Computed values

Calculations on the reaction O(surface) + F2(g) → 2 F(surface) + 1/2 O2(g) on initially bare WO3(001) (monoclinic phase), 3.7 O/nm² exchanged, 2 F in for every O out (1.08 nm² surface cell) with r2SCAN+rVV10 (remark: not checked against measurements; a rebuilt layer, which a real surface needn't reach) yield a mean reaction energy between zero coverage and this coverage of -4.16 eV.
Calculations on an In atom (bonded to 5 O; 3.71 Å from the defect) at an O vacancy holding one H (charge +1; as H on metal; the missing O was bonded to 3 In; nearest metals In at 2.0 Å, In at 2.1 Å, In at 2.3 Å, Zn at 2.8 Å and Ga at 3.3 Å) in amorphous InGaZnO_x (In/Ga/Zn molar ratio 3/1/1) with DFT (r2SCAN) (remark: such values missed their lab check, which had only other elements; a learned potential made the glass; includes a lasting rearrangement of the glass) yield a ¹¹⁵In quadrupolar coupling constant C_Q of 240 MHz and an EFG tensor asymmetry of 0.41.
With r2SCAN+rVV10//rev-vdW-DF2, we obtain for SiH3SiHSiH3_ad on the Si termination of tetragonal WSi2(112) already bearing Br adatoms at an areal density of 6.4 nm⁻² (surface cell area 1.24 nm²) (remark: the same calculation in rev-vdW-DF2 missed its lab check on clean surfaces; the surface itself rearranges; the layer rearranges into a higher form than its reference, and a lower one may exist; the layer has a lower arrangement that the search missed) a formation energy relative to SiH4(g) and H2(g) of -0.39 eV and a change in adsorption energy relative to the clean surface (positive = weaker binding) of 0.76 eV.
With DFT (r2SCAN), we obtain for the recoil ejection of O from the surface of initially bare TiN(100), with N replaced by O at 11.2 per nm² (outermost surface O, 4-fold coordinated to Ti, kicked straight out along the normal, lateral cell area 0.71 nm², 0 K) a mean length of its O-Ti bonds to the surface before the kick of 2.10 Å, a net Bader charge of the kicked oxygen atom prior to recoil of -1.34 e and a pre-recoil average Bader net charge of the titanium atoms bonded to it of 1.46 e.
With PBEsol ΔSCF on r2SCAN geometries, we obtain for the complex formed by O on the N site and S on the N site in boron nitride (space group F-43m, #216) (charge 0, atom: B with 2 N at 1.51 Å, 1 B at 1.68 Å and 1 S at 1.92 Å, 1.9 Å from the defect) (remark: such values missed their lab check, which had only other elements) a B 1s XPS chemical shift relative to the defect-free host of -1.69 eV.
Calculations on the reaction Sc* + THF(g) → Sc(THF)* at a top Sc atom (originally bonded to 5 F) on ScF3(100) at its fivefold site (1.62 nm² cell) with HSE06-D3(BJ)//r2SCAN+rVV10 (remark: not checked against measurements; includes a rearrangement of the surface) yield a ΔE_uptake of the ligand of -1.78 eV.
Calculations on gaseous Ti(OMe)4(OH2) (name: aquatetramethoxotitanium) with binary-encounter-Bethe (BEB) theory on G0W0 levels//ωB97X-D3(BJ) (remark: not checked against measurements) yield a peak value of the total electron ionisation cross-section Q_ion of 26.4 Å² and an E(σ_max) for electron-impact ionization of 83 eV.
Calculations on an O atom (bonded to 4 In; 3.92 Å from the defect) (the lower in coupling of 2 such) at two interstitial H from a split H2 (charge 0; as one H on metal and a hydroxyl; the metals nearest to either H are In at 1.8 Å, In at 2.6 Å, In at 2.6 Å, In at 2.6 Å and In at 2.7 Å) in amorphous In-Ga-Zn oxide (In:Ga:Zn = 4:1:1) with LAK on r2SCAN geometries (remark: such values missed their lab check; a learned potential made the glass) yield a nuclear quadrupole coupling constant C_Q of ¹⁷O of 2.42 MHz.
Calculations on 1L-ZrS2 on polar 1L-CuGaP2Se6 (commensurate √3×√3/1×1 stack, 30° relative rotation, matching strain applied to the polar layer, its dipole moment directed away from ZrS2, which faces its copper-free side) with HSE06 on r2SCAN+rVV10 geometries (remark: not checked against measurements) yield a computed Eg of 1.4 eV.
Calculations on an O atom (bonded to 3 Hf at 2.05 to 2.11 Å; 2.5 Å from the defect's centre; 3.3 Å into the monoclinic HfO2(001) from the electrode's outer plane) at interstitial O (0.9 Å outside the electrode's outer plane) in a stack of m-HfO2(001) with TiN(111) top and bottom electrodes with PBEsol ΔSCF on r2SCAN geometries (remark: atoms' shifts narrowly missed their lab check; one small model of the interface; the shift's zero is unsure by a few tenths of an eV) yield an O 1s binding energy shift referenced to the average in defect-free monoclinic HfO2(001) at 3–5.5 Å from the metal of -0.23 eV, an O 1s ΔBE, initial-state part (ref. mean line 3–5.5 Å from the metal in defect-free m-HfO2(001)) of -0.23 eV and a screening part of the O 1s XPS chemical shift, measured from the mean line position 3–5.5 Å away from the metal in (001)-oriented monoclinic HfO2 with the defect absent of 0.00 eV.
Calculations on the aqueous cleavage of the Si-Si bond of Si(SiH3)2(OH)-SiH3 (a cluster model of silicon) by OH⁻ (no further explicit waters, etchant at 1 mol/L, associative path) with ωB97M-V/SMD//B3LYP-D4 (remark: this method missed its lab check; with so few waters the barrier may be far off) yield a gas-phase ΔEel part of the activation Gibbs energy at 25 °C of 39.3 kJ mol⁻¹, an implicit solvation contribution to the free energy barrier at 25 °C of 13.2 kJ mol⁻¹, a vibrational zero-point term in the activation Gibbs energy at T = 25 °C of -0.3 kJ mol⁻¹, a thermal enthalpy term in the activation free energy at 25 °C of -3.4 kJ mol⁻¹ and a −TΔS contribution to ΔG‡ at 25 °C of 9.3 kJ mol⁻¹.
Calculations on V adatom on a free-standing 1T-PtS2 monolayer with a nearest-neighbour S divacancy across the layer, one vacancy in the top and one in the bottom face with RPBE on r2SCAN+rVV10 geometries (remark: the same calculation in r2SCAN+rVV10 missed its lab check; the empty opening is metastable; a lower state that displaces an atom of the sheet isn't counted) yield an adsorption energy at the most stable site, relative to the isolated atom (positive = bound) of 4.28 eV.
With LAK on r2SCAN geometries, we obtain for an O atom (bonded to 2 Ga and 1 Zn; 3.38 Å from the defect) at interstitial H (charge +1; as a hydroxyl; nearest metals Ga at 2.2 Å, Ga at 2.4 Å, Ga at 2.6 Å, Ga at 3.1 Å and Zn at 3.3 Å) in amorphous gallium zinc oxide with an atomic Ga:Zn ratio of 2:1 (remark: such values missed their lab check; a learned potential made the glass) a nuclear quadrupole coupling constant C_Q of ¹⁷O of 6.03 MHz.
With RPBE//rev-vdW-DF2, we obtain for the decomposition of surface-bound SiHCl2 to surface-bound SiCl2 and hydrogen adatom on Rh(100) (remark: not checked against measurements) a ΔE of reaction with adsorbates at infinite separation of -0.86 eV.
Calculations on the reaction Sr-O + H2 → Sr-H + H-O of one molecule with one Sr-O bond in amorphous SrTiO3 (at one 2.36 Å bond picked as typical, with the attacked Sr bonded to 8 O, and the leaving O to 1 Ti and 3 Sr at angles of 102°, 110° and 118° to the bond) with r2SCAN+rVV10 (remark: not checked against measurements; a learned potential made the glass; the search is unsure in glasses with a metal) yield a reactant complex energy with respect to the isolated molecule and the empty glass of 0.08 eV.
With r2SCAN with semicore states, we obtain for an O atom (bonded to 4 Zn at 1.92 to 2.04 Å) in amorphous indium zinc oxide with an atomic In:Zn ratio of 1:2 (quenched sample no. 6, free of defects) (remark: such values missed their lab check; a learned potential made the glass) a nuclear quadrupole coupling constant C_Q of ¹⁷O of 4.66 MHz.
With DFT (r2SCAN), we obtain for the complex formed by Hf on the Si site and P on the Si site in β-trisilicon tetranitride (defect charge of -3) (remark: such values missed their lab check) an initial-state Si 2p BE shift vs. pristine bulk (one atom, 2.8 Å from defect center) of -2.09 eV, an initial-state N 1s BE shift vs. pristine bulk (one atom, 2.9 Å from defect center) of -2.28 eV, an initial-state N 1s core-level binding-energy shift relative to the perfect crystal (single atom 3.4 Å from the defect center, lower value of the 2 inequivalent sites at that distance) of -1.11 eV, an initial-state N 1s core-level binding energy shift relative to the pristine crystal for an atom 3.4 Å from the defect center (higher value of 2 inequivalent site types at that distance) of -0.80 eV, an initial-state N 1s BE shift vs. pristine bulk (one atom, 3.5 Å from defect center) of -3.53 eV and an initial-state Si 2p BE shift vs. pristine bulk (one atom, 3.6 Å from defect center) of -1.07 eV.
With DFT (r2SCAN), we obtain for an O atom (bonded to 4 Zn; 2.58 Å from the defect) at an O vacancy (charge +2; the missing O was bonded to 1 Ga and 3 Zn; nearest metals Zn at 2.2 Å, Zn at 2.4 Å, Zn at 2.8 Å, Ga at 2.9 Å and Ga at 3.1 Å) in amorphous Ga-Zn oxide (Ga:Zn = 1:5) (remark: not checked against measurements; a learned potential made the glass; includes a lasting rearrangement of the glass; without the cell's charged background, about 0.2 eV higher per unit of positive charge; with the core hole its sign may differ) an initial-state contribution to the O 1s binding energy shift from the average over O atoms in the defect-free film of 0.90 eV and an O 1s binding energy shift in the initial-state approximation, relative to the same atom without the defect of 0.59 eV.
With r2SCAN with HSE06 band edges, we obtain for Mo on the Zr site in zirconium(IV) silicate (space group I41/amd, #141) an E_ZPL (electron capture, initial charge +1) of 3.31 eV, a structural relaxation energy after a defect of charge +1 captures an electron of 1.45 eV, a mean phonon energy of the q → q − 1 electron-capture transition with q = +1 of 64 meV, a Huang–Rhys factor S (lower bound, electron capture, q = +1) of 22.5, a classical nonradiative multiphonon (NMP) barrier for electron capture in charge state +1 of 0.60 eV and an emission FWHM at 300 K for electron capture in charge state +1 of 0.78 eV.
With binary-encounter-Bethe (BEB) theory on G0W0 levels//ωB97X-D3(BJ), we obtain for gaseous O2 (name: oxygen) (remark: not checked against measurements) a Maxwellian-averaged ionization rate coefficient at an electron temperature of 2 eV of 1.4e-17 m³/s, a Maxwellian-averaged ionization rate coefficient at an electron temperature of 3 eV of 1.7e-16 m³/s, a Maxwellian-averaged ionization rate coefficient at an electron temperature of 5 eV of 1.7e-15 m³/s and a Maxwellian-averaged ionization rate coefficient at an electron temperature of 10 eV of 1.2e-14 m³/s.
With HSE06 on r2SCAN geometries, we obtain for ordered N-for-As substitution (1 per 8 As sites) in gallium monoarsenide (space group F-43m, #216) (F-43m Ga8As7N cell, zero net charge, [111] tensile loading, transverse and shear stresses relaxed) (remark: the structure may change to another form before the highest stress; on a coarse k-mesh that may miss the band edges) a band gap at the r2SCAN peak stress (highest occupied to lowest unoccupied level, zero if the solute adds carriers) of 0.00 eV.
With r2SCAN+rVV10, we obtain for the reaction H2 → H* + H* (dissociative adsorption) on monolayer MoS2, with one top S in 16 missing (1.40 nm² supercell) (remark: its k-points omit Γ, so the gap may be too wide) a highest occupied level of the slab relative to the vacuum level before the reaction of -6.07 eV and a vacuum-aligned lowest empty level of the slab before the surface reaction of -4.85 eV.
With rev-vdW-DF2, we obtain for an ordered monolayer of C6H6O (R-OH → RO* + ½ H2, R = phenyl) on adsorbate-free RuAl(110) (molecules packed at 3.99 per nm², 2 to a cell) (remark: not checked against measurements; r2SCAN+rVV10's magnetism here may be an artefact) a ΔE_rxn per molecule (vs uncoated surface + gas, negative if favourable) of -1.34 eV, an area-normalised energy of reaction between the uncoated substrate and the vapour (negative when exothermic) of -5.3 eV/nm² and a φ (uncoated substrate) of 4.94 eV.
Calculations on the reactant complex of the gas-phase abstraction Rh(EtCp)(chd) + Br → Rh(cyclo[C(CH2CH2)CHCHCHCH])(chd) + HBr (doublet; chd: 1,3-cyclohexadiene) with PW6B95-D3(BJ)//ωB97X-D3(BJ) (remark: not checked against measurements) yield a ΔH(298 K) relative to separated reactants of -111.3 kJ mol⁻¹.